amorphous InGaZnO4 quenched at 3 K/ps, Ga atom (bonded to 5 O; 1.66 Å from the defect) at an O vacancy (charge +2; the missing O was bonded to 3 Ga; nearest metals Ga at 1.7 Å, Ga at 2.1 Å, Ga at 2.7 Å, Ga at 2.7 Å and In at 3.3 Å) by HSE06 on r²SCAN geometries (remark: such values missed their lab check; a learned potential made the glass; includes a lasting rearrangement of the glass) => ⁷¹Ga quadrupole coupling C_Q (eQV_zz/h) -11.1 MHz